Calculated properties

We ran B2GP-PLYP-D3(BJ)//ωB97X-D3(BJ) on the gas-phase dissociative ionization e⁻ + CuH(dmap) → CuH⁺ + dmap + 2 e⁻ (dmap: 1-dimethylamino-2-propoxo) (remark: not checked against measurements) and found that its 0 K thermochemical threshold energy is 12.32 eV.
When the aqueous conversion of [MoCl(OH)3(H2O)2] (distorted octahedral, triplet) to [MoOCl(OH)(H2O)3] (octahedral, singlet) (balanced by liquid water) is calculated with r²SCAN-D4/SMD//B3LYP-D4 with no outer waters (remark: not checked against measurements), the standard Gibbs energy change (ΔG°, 25 °C) is 51.6 kJ mol⁻¹.
We ran r²SCAN + T-matrix and Boltzmann transport on W on In's site in ZnInGaO4 in R3m (ordered model, charge +3, no free-carrier scattering, 1e20 defects/cm³) (remark: this method missed its lab check on dopants that give free carriers; the change in the bonds probably reaches beyond the atoms calculated; the real, disordered material conducts heat much less well) and found that its average phonon-defect scattering rate at 0.5 THz due to the mass difference only is 0.0057 ns⁻¹, its average phonon-defect scattering rate at 1 THz due to the mass difference only is 0.098 ns⁻¹, its average phonon-defect scattering rate at 1.5 THz due to the mass difference only is 0.68 ns⁻¹, its average phonon-defect scattering rate at 2 THz due to the mass difference only is 5.7 ns⁻¹, its average phonon-defect scattering rate at 3 THz due to the mass difference only is 15 ns⁻¹ and its average phonon-defect scattering rate at 4 THz due to the mass difference only is 27 ns⁻¹.
When a defect pair of a substitutional nitrogen impurity at the oxygen site and a substitutional nitrogen impurity at the oxygen site in α-aluminum(III) oxide (charge -1, spin 1/2, about C1 symmetry, nucleus: N with 4 Al at 1.84 to 1.99 Å, part of the defect, 2.61 Å from the atom with the most spin) is calculated with r²SCAN on HSE06 geometries (remark: in a test radical the isotropic part was over 25% off the all-electron value), the isotropic ¹⁴N hfcc is 24.7 MHz and the b(¹⁴N) in A∥ = a + 2b is 14.0 MHz.
When dissociative electron attachment to gas-phase GaF3(C2H4) producing GaF3⁻ and C2H4 is calculated with B2GP-PLYP-D3(BJ)//ωB97X-D3(BJ) (remark: not checked against measurements), the 0 K thermochemical threshold energy is -1.10 eV.
When an O atom (bonded to 2 In and 1 Zn at 2.03 to 2.08 Å) in amorphous multicomponent oxide with In, Ga and Zn cations in a mole ratio of 1:1:2 (defect-free, quenched sample 4) is calculated with HSE06 on r²SCAN geometries (remark: such values missed their lab check; a learned potential made the glass), the ¹⁷O quadrupolar coupling constant C_Q is 5.52 MHz.
When SiO2 in P3121 (α-quartz structure, in shear on (10-11) along [-12-10], other stresses relaxed) is calculated with r2SCAN meta-GGA (remark: the indices depend on the axes' setting, which may be turned 180° about c from the usual one), the E_strain at shear strain γ = 21% is 99.4 meV atom⁻¹, the E_strain at shear strain γ = 24.5% is 136.3 meV atom⁻¹, the E_strain at shear strain γ = 28% is 180.1 meV atom⁻¹, the E_strain at shear strain γ = 31.5% is 230.7 meV atom⁻¹, the E_strain at shear strain γ = 33.2% is 258.6 meV atom⁻¹ and the E_strain at shear strain γ = 35% is 287.8 meV atom⁻¹.
We ran HISS on a defect pair of a substitutional zirconium impurity at the hafnium site and a vacant oxygen site in monoclinic hafnium(IV) oxide (on the O site with 4 Hf neighbours at a mean 2.20 Å, net spin 1 μB at charge -1 and 0 μB at charge -2) (remark: the spin is unsure; such barriers missed their lab check, and real ones can be far lower) and found that its classical barrier for electron capture at charge state -1 (configuration-coordinate diagram) is 0.09 eV and its Marcus barrier for electron capture in charge state -1 is 0.09 eV.
When gaseous V(NH2)2⁺ (triplet, cation of: diamidovanadium) is calculated with ωB97X-D3(BJ), the net Hirshfeld charge on the V atom is 0.87 e, the charge on each amido ligand (Hirshfeld) is 0.07 e, the Hirshfeld spin population ρ_spin(V) is 2.15 and the Hirshfeld spin population per amido ligand is -0.07.
When H penetration into Ir(111) (the most weakly bound atom of an adsorbed layer of 15.5 H atoms/nm² (9 per cell), with the others left on the surface, from its most stable site on the surface to that up to 2.15 Å deep, no tunneling) is calculated with rev-vdW-DF2 + harmonic transition-state theory (remark: not checked against measurements; a lower route may have been missed; rough, as the saddle is mainly a motion of other atoms), the base-10 logarithm of the rate constant in s⁻¹ at 200 °C is 1.5, the base-10 logarithm of the rate constant in s⁻¹ at 300 °C is 3.6 and the base-10 logarithm of the rate constant in s⁻¹ at 400 °C is 5.0.
When the reaction Zn(N(CH3)2)(C2H5)* → Zn(C2H5)* + N(CH3)2* on Mo(110) is calculated with RPBE//rev-vdW-DF2 (remark: only an estimate, as no saddle converged), the forward activation barrier from the adsorbed reactant is 0.21 eV and the transition-state energy relative to the gas-phase reactant is -1.16 eV.
We ran r²SCAN with HSE06 band edges on a substitutional chromium impurity at the gallium site in CuAu-I GaAlAs2 (an ordered alloy) (remark: a charge may not be stable; this method missed its lab check) and found that its lowest stable charge state is -2 e.